Simulation summary

Compound & Space group & Case & Method & Result \\
\hline
Na2AgSbCl6 & R3 & neutral O interstitial, 40-atom cell, from the pure elements & SevenNet-l3i5 (machine-learned potential) & defect formation energy 0.75 eV \\
CuThAsO & P4/nmm, tetragonal & (1 0 0) face, 7.9 Å film & PBEsol & near-Fermi-level density of states (DOS, window half-width ≈ 0.2 eV) 0.335 states/eV per atom \\